DFT results

trigonal YInCu2O4 (P-3m1), 1 + 1 superlattice by DFT-PBEsol → elastic-constant Debye temperature TD 338.9 K
orthorhombic Cs2SnBr3ClI2 (Fmm2) by DFT-r2SCAN → mean shortest distance from Cl to any other atom 2.477 Å